Simulation summary

1. FeB2 (R-3m): rMS-RPBEl enthalpy of formation -0.09 eV per atom
2. C$_{4}$Br$_{4}$S$_{3}$ (P$\bar{1}$, No. 2): LDA (remark: doubtful: it includes the strain energy of another functional's geometry) enthalpy of formation 0.08 eV per atom